Computed values

| Formula | Symmetry | Theory | Smallest first-neighbour distance of platinum [angstrom] | Distance from Pt to its farthest first-shell neighbor [angstrom] |
|---|---|---|---|---|
| monoclinic CoPt3GeSi3 | No. 6 | GGA-PBE | 2.422 | 2.978 |